Simulation summary

| Formula | System | Theory | Remark | Thermochemical reaction threshold ΔE(0 K) [eV] |
|---|---|---|---|---|
| the gas-phase dissociative ionization e⁻ + MnCl3 → MnCl2 + Cl⁺ + 2 e⁻ | - | ωB97M-V//ωB97X-D3(BJ) | not checked against measurements | 14.59 |
| the gas-phase dissociative ionization e⁻ + MoCl(OEt) → Mo(OEt)⁺ + Cl + 2 e⁻ | - | ωB97M-V//ωB97X-D3(BJ) | not checked against measurements | 11.37 |
| gas-phase ion-pair formation e⁻ + BMeCl2 → BCl2⁺ + CH3⁻ + e⁻ | - | r2SCAN-D4//ωB97X-D3(BJ) | not checked against measurements | 11.78 |
| electron-induced dipolar dissociation of gaseous CrO2F into O⁻ and CrOF⁺ | - | ωB97M-V//ωB97X-D3(BJ) | not checked against measurements; unsure, as CCSD(T) disagrees | 12.16 |
| gas-phase dissociative ionization e⁻ + Ru(dmpd)2 → Ru(dmpd)⁺ + dmpd + 2 e⁻ | dmpd: 2,4-dimethylpentadienyl | B2GP-PLYP-D3(BJ)//ωB97X-D3(BJ) | not checked against measurements; spin-contaminated | 10.75 |
| H2O⁺ + Ga⁻ ion-pair channel in gas-phase electron–Ga(OH2) collisions | - | ωB97M-V//ωB97X-D3(BJ) | not checked against measurements; an atom's spin-orbit lowering may be too small | 12.48 |
| gas-phase electron-impact dissociative ionization e + WCl3Br2 → WCl2Br2⁺ + Cl + 2e | - | B2GP-PLYP-D3(BJ)//ωB97X-D3(BJ) | not checked against measurements | 10.62 |
| gas-phase dissociative electron attachment e⁻ + RhMe3 → RhMe2⁻ + CH3 | - | r2SCAN-D4//ωB97X-D3(BJ) | not checked against measurements | 1.48 |